r²SCAN predicts that the (100) facet of olivine Mn2GeS4 (top layer Mn, then 2 S, from the bulk band edges) has an ionization potential (IP) of 5.94 eV.
r2SCAN with HSE06 band edges gives Va_Pb in laurionite-type Pb(OH)I (in equilibrium with the phases into which the crystal would decompose) a midgap formation energy of 1.00 eV.
r²SCAN predicts that the (100) facet of Zn2MnPd2O8 [C2/m] (top layer Zn, then 4 O) has a tensile surface stress τ averaged over in-plane directions of -1.7 N/m.
r²SCAN gives a neutral Ba vacancy in Ba2Mn3Sb2O2 [I4/mmm] (Ba-rich) an unrelaxed formation energy E_f of 4.30 eV and a change in net magnetic moment of 0.0 μ_B.